Simulation summary

With hybrid DFT (HSE06), we obtain for InTlTeS₄ (I4̄) (remark: doubtful: it includes the strain energy of another functional's geometry) a formation energy referenced to the I4/m phases of In₂TeS₄ and Tl₂TeS₄ of 1.388 meV per atom.